Computed values

PBEsol predicts that Sc2TeS2 (Cc) has a cell volume per atom of 22.6 Å3/atom.
PBEsol predicts that MgGa2Ge (P4/mmm) has a resistivity–mean free path product in the basal plane of 6.788 10⁻¹⁶ Ω m², a ρ × λ parallel to the c axis of 5.873 10⁻¹⁶ Ω m², a polycrystalline Poisson's ratio ν (Hill average) of 0.421, a speed of sound (longitudinal, polycrystalline) of 3.681 km/s, an isotropic aggregate V_S of 1.356 km/s and a θ_D from elastic constants of 174.9 K.
PBEsol gives Ag2ScBO4 (I-4) (shear strain of +2.4% between the [100] and [001] directions) a computed band-gap energy of 0.80 eV.
rVV10 predicts that Ta2WRu3 (Amm2) (remark: doubtful: it includes the strain energy of another functional's geometry) has a heat of formation of -0.05 eV atom⁻¹.
HSE06+D3(BJ) predicts that WMo2S5Te (Cm) has a cell volume per atom of 17.9 Å3/atom.
PBEsol gives Gd5AsSb4 (I4/mmm) a heat of formation of -1.24 eV atom⁻¹.
PBEsol predicts that In2PAs (Pmc21) has a cell volume per atom of 26.7 Å3/atom.
r²SCAN+rVV10 gives MnAu2Ga (Fm-3m) (+2.4% [110] uniaxial strain, lateral dimensions fixed) a density of states N(E) averaged over approximately E_F ± 0.2 eV of 0.361 states/eV per atom, an average v_F of 9.360 10⁵ m/s, a spin polarisation near the Fermi level of -21.27 %, a maximum site-projected spin moment of 4.243 Bohr magnetons, an E_strain of 4.949 meV/atom and an applied uniaxial stress (σ > 0 for tension) of 3.834 GPa.
PET-OMAD-S (machine-learned potential) predicts that ZrN (zirconium nitride) (P-62m) (+1.2% (0001) biaxial strain) has an E_strain of 4.976 meV/atom and a mean biaxial stress (tension positive) of 5.057 GPa.
optB88-vdW gives NaAgPtBr6 (P312) a heat of formation of -0.82 eV atom⁻¹.
PET-OMat-S (machine-learned potential) gives Ba4Sr2Te3S3 (Cm) a G_H of 20.06 GPa, a Hill Young's modulus E_H of 50.19 GPa, a maximum zone-centre phonon frequency ω_max of the modelled cell of 189.8 cm⁻¹, a ΔH_mix relative to Ba2SrS3 (P-3m1) and Ba2SrTe3 (P-3m1) of 57.06 meV/atom, a polycrystalline Poisson's ratio ν (Hill average) of 0.251 and a speed of sound (longitudinal, polycrystalline) of 3.656 km/s.
PET-OMAD-S (machine-learned potential) predicts that BeHg2ZnS4 (P3m1) (remark: without LO-TO splitting) has a highest-frequency Γ mode without LO–TO splitting of 582 cm⁻¹.
r²SCAN gives BeSiP2 (I-42d) a bulk modulus of 100 GPa.
r²SCAN gives Ir6Zn3ZrAl2 (Immm) a maximum first-shell bond length around zirconium of 3.056 angstrom.
PBEsol gives Ag2Zn2AlGaTe6 (P1) a computed band-gap energy of 0.29 eV.
HISS gives FeIr7 (Fm-3m) (under 20 GPa pressure) (remark: not the ground state; without LO-TO splitting) a highest-frequency Γ mode without LO–TO splitting of 249 cm⁻¹.